Computed values

When a pseudomorphically strained Ni thin film on an adsorbate-free cubic TaN(100) substrate is calculated with r2SCAN+rVV10 (remark: this method missed its lab check on wetting; depends on the slab's thickness, as the crystal is unstable; includes a change of the substrate itself; a soft, vacancy-free slab, unlike the real crystal), the energy per atom to add monolayer 1 from the unstrained bulk metal (negative if it wets) is 0.63 eV, the energy per atom to add monolayer 2 from the unstrained bulk metal is -0.08 eV and the change in surface energy from the first monolayer, against the bulk metal is 1.05 J/m².
When an O atom (bonded to 4 Zn at 1.95 to 2.14 Å) in amorphous GaZnO_x (Ga/Zn = 1/5) (sample 5, generated by quenching, no defect introduced) is calculated with LAK on r2SCAN geometries (remark: such values missed their lab check; a learned potential made the glass), the quadrupole coupling C_Q of ¹⁷O is 1.52 MHz.
We ran G0W0@ωB97X-D3(BJ)//ωB97X-D3(BJ) on gaseous PhCF3 (name: trifluoromethylbenzene) (remark: not checked against measurements) and found that its binding energy of occupied level 23 (counted from the highest, with levels of like energy grouped) is 37.8 eV and its binding energy of occupied level 24 (counted from the highest, with levels of like energy grouped) is 40.5 eV.
We ran r²SCAN on an O atom (bonded to 2 In, 1 Ga and 1 Zn; 2.77 Å from the defect) at an O vacancy with one H 4.0 Å away (charge -1; as H on metal; the missing O was bonded to 2 In and 2 Zn; the metals nearest to the vacant site are In at 1.3 Å, In at 1.7 Å, In at 2.8 Å, Zn at 3.8 Å and Ga at 3.8 Å) in amorphous In-Ga-Zn oxide (In:Ga:Zn = 3:1:2) (remark: such values missed their lab check; a learned potential made the glass; metals trap two of the electrons, and in HSE06 such forms are almost never as stable as charge +1) and found that its quadrupole coupling C_Q of ¹⁷O is 1.43 MHz and its field-gradient asymmetry η is 0.51.
We ran LAK on r2SCAN geometries on a Ga atom (bonded to 5 O at 1.80 to 2.29 Å) in amorphous GaZnO_x (Ga/Zn = 5/1) (sample 3, generated by quenching, no defect introduced) (remark: such values missed their lab check; a learned potential made the glass) and found that its quadrupole coupling C_Q of ⁷¹Ga is 27.5 MHz.
We ran HSE06 on r2SCAN+rVV10 geometries on B/Y co-doped zinc-blende AlN (8.33% B and 8.33% Y, as fractions of cation sites) (stress-free, Al₄₀B₄Y₄N₄₈ SQS supercell, one configuration) (remark: not checked against measurements) and found that its energy relative to the wurtzite phase is 56.1 meV per formula unit.
We ran HSE06 on r2SCAN geometries on an O atom (bonded to 1 In and 2 Ga; to 2 In and 2 Ga without the defect; 2.84 Å from the defect) at an O vacancy (charge +2; the missing O was bonded to 1 In and 2 Ga; nearest metals Ga at 2.1 Å, In at 2.2 Å, Ga at 2.6 Å, Ga at 2.8 Å and In at 3.6 Å) in amorphous InGaO_x (In/Ga = 2/1) (remark: such values missed their lab check; a learned potential made the glass; includes a lasting rearrangement of the glass) and found that its quadrupole coupling C_Q of ¹⁷O is 5.17 MHz.
We ran LAK on r2SCAN geometries on an O atom (bonded to 2 In and 1 Zn; to 2 In and 2 Zn without the defect; 3.10 Å from the defect) at interstitial H (charge +1; as a hydroxyl; nearest metals Zn at 2.5 Å, Zn at 2.5 Å, Zn at 2.6 Å, In at 2.7 Å and In at 3.2 Å) in amorphous In-Ga-Zn oxide (In:Ga:Zn = 2:1:3) (remark: such values missed their lab check; a learned potential made the glass; includes a lasting rearrangement of the glass) and found that its quadrupole coupling C_Q of ¹⁷O is -3.69 MHz.
We ran DD-PBE0 on r2SCAN geometries on an extra Ti atom in amorphous HfSiO4 (charge +4, Fermi level at mid-gap, mean over cells' lowest sites) (remark: not checked against measurements; a learned potential made the glass) and found that its solution energy (against a free Ti atom) is -6.38 eV.
We ran PBEsol on HSE06 geometries on a cadmium-on-indium substitution in bixbyite In₂O₃ [Ia3̄] (charge 0, spin 1/2, on the In site with 6 O at a mean 2.19 Å, about C2 symmetry, nucleus: In with 6 O at 2.13 to 2.23 Å, 2.22 Å from the atom with the most spin, mean of 2 alike) and found that its quadrupole coupling eQVzz/h of ¹¹⁵In is 114 MHz and its net spin on the atom (in its Voronoi cell) is 0.000 electrons.
When the reaction TaH(NH2)Cp2* → TaHCp2(NH)* + H* on N-terminated ε-TaN(10-11) is calculated with harmonic transition-state theory on r2SCAN+rVV10//rev-vdW-DF2 (remark: the same calculation in rev-vdW-DF2 missed its lab check on barriers), the log10 of the backward rate constant in s⁻¹ (300 °C, per site at unit coverages) is -4.3.
We ran r2SCAN+rVV10 on the band of the twist of NH2 bonded to two Mo (mixed with the wag of NH2 bonded to two Mo; the higher in wavenumber of 2 such; one mode per cell) at the reacting site after the step N2H4 → NH2* + NH2* (N2H4 dissociates at its N-N bond) on pristine Mo(110) (in-plane cell area of 1.1 nm²) (remark: not checked against measurements; the product may have lower forms) and found that its infrared intensity (per cell, field normal to the surface) is 0.0 km/mol.
When t-Hf₀.₅Zr₀.₅O₂ (P42/nmc) co-doped on the anion sublattice with 3.12% N and 3.12% F (stress-free, Hf₁₆Zr₁₆O₆₀N₂F₂ SQS supercell, one configuration) is calculated with LDA (remark: not checked against measurements; the tetragonal cell is distorted, and is tetragonal only on average), the shortest edge of the pseudocubic cell is 5.032 Å, the middle edge of the pseudocubic cell is 5.044 Å and the longest edge of the pseudocubic cell is 5.127 Å.
When carbon in an interstitial position in cubic GaAs (total spin moment of 2 μB in the 0 charge state and 1 μB in the -1 charge state) is calculated with HSE (remark: the spin is unsure; one vibration describes it poorly; such values missed their lab check), the Huang Rhys factor (charge 0, from the geometry of charge -1) is 46, the effective phonon energy (charge 0, along the 0/-1 configuration coordinate) is 8 meV, the Huang Rhys factor (charge -1, from the geometry of charge 0) is 33, the effective phonon energy (charge -1, along the 0/-1 configuration coordinate) is 15 meV and the emission width at 0 K (hole capture at charge -1) is 0.13 eV.
We ran LAK on r2SCAN geometries on an In atom (bonded to 6 O at 2.12 to 2.26 Å) in amorphous InZnO_x (In/Zn = 1/1) (sample 6, generated by quenching, no defect introduced) (remark: such values missed their lab check, which had only other elements; a learned potential made the glass) and found that its quadrupole coupling C_Q of ¹¹⁵In is -61 MHz.
When an O vacancy with added H near the interface of amorphous Al2O3 on amorphous InGaZnO4 (6.6 Å into the amorphous InGaZnO4 from interface 2) is calculated with HISS (remark: one site in one model; a lower structure may be missing; the passivant doesn't stay bonded at the defect; includes a wider rearrangement of the stack; its depth differs with its charge; not checked against measurements), the binding energy (positive if bound) relative to a free H atom (charge +2 before and after) is 2.07 eV.
We ran r2SCAN+rVV10 on an unsupported 6-cation-layer (100) slab cleaved from ferroelectric o-Hf₀.₅Zr₀.₅O₂ (Pca21) (spontaneous polarization along c, Hf and Zr ordered in alternate planes, 1 × (3 O substituted by 2 N) on both faces per 26 Å²) (remark: not checked against measurements) and found that its change from the bulk in the spacing between cation layers 2 and 3 (counted from the polarization's positive face) is -1.0 % and its change from the bulk in the spacing between cation layers 3 and 4 (counted from the polarization's positive face) is 0.2 %.
We ran PBEsol on r2SCAN geometries on a struck N lattice atom in Ga1 N1 [P6₃mc] (wurtzite phase, primary knock-on atom with 4 Ga nearest neighbors, 192-atom simulation cell, T = 0 K, initial velocity along [0.11 0.08 -0.19 -1], 10° from the vector to a nearest neighbor, aimed 0.3 Å wide of the Ga atom 1.9 Å ahead, one 32.6 eV recoil event) (remark: not checked against measurements) and found that its potential energy over the perfect crystal's (at the trajectory's highest frame) is 25.47 eV.
We ran ωB97M-V/SMD//B3LYP-D4 with 12 explicit outer waters on the ligand exchange [VO(H₂O)₅]²⁺ + C₄H₄O₆²⁻ ⇄ [VO(C₄H₄O₆)(H₂O)₃]⁰ + 2 H₂O in aqueous medium (ligand, in any protonation state: L-tartrate) (remark: this method missed its lab check; the method's mean absolute error on like measurements is 2.5 log units; a structure keeps a stray imaginary mode) and found that its log10 of the binding constant at 25 °C is 8.4 and its standard Gibbs energy of reaction at 25 °C is -47.7 kJ/mol.
We ran BEEF-vdW on rescaled rev-vdW-DF2 geometries on Zr in place of one Ti atom 0.2 Å below the TiN(100) surface (remark: the same calculation in rev-vdW-DF2 missed its lab check on pure metals) and found that its substitution energy (Zr taken from solid Zr, Ti returned to solid Ti) is -0.09 eV and its segregation energy (from the like site 4.2 Å deep, negative if this site is favored) is -0.56 eV.
When a bilayer of WSiGeN4 (N-Ge-N-W-N-Si-N from the bottom) on WSi2N4 in AbBcBbA BcCaCcB stacking (site order bottom to top, uppercase = anion, coherently strained layers) is calculated with rev-vdW-DF2 (remark: not checked against measurements), the interlayer spacing between the facing atomic planes is 2.928 Å, the electrostatic potential step (vacuum above minus below) is 676.0 mV, the interlayer shear mode of rigid layers is 15.2 cm-1 and the interlayer breathing mode of rigid layers is 26.0 cm-1.
When the reaction Ru(cymene)(tmm)* → Ru(tmm)* + cymene* on Ru(0001) precovered with 10.1 H per nm² (1.59 nm² cell, cymene: p-cymene, tmm: trimethylenemethane) is calculated with rev-vdW-DF2 (remark: this method missed its lab check on clean surfaces' barriers; the search may have missed a lower arrangement of the layer; DFT didn't follow the whole path), the activation barrier from the adsorbed reactant is 1.05 eV.
When the vacancy-barium pair (V_O–Ba_Hf) in m-HfO₂ (O site with Hf coordination number 3 and average bond distance 2.08 Å, supercell moment 0 μB for charge +2, 1 μB for charge +1) is calculated with r²SCAN (remark: one charge is never the lowest (negative U); this method missed its lab check), the transition level above valence band (+2/+1) is 0.21 eV and the transition level below conduction band (+2/+1) is 4.38 eV.
When the 6-cation-layer unsupported (101) slab of anatase TiO₂ (space group I41/amd) ((2×1) surface supercell, unpassivated, 1 Ba_Ti + 1 V_O per 39 Å², dopants in the top cation layer) is calculated with LDA on r2SCAN+rVV10 geometries (remark: the same calculation in r2SCAN+rVV10 missed its lab check), the segregation energy from the film's middle (negative if favorable) is -1.517 eV per Ba.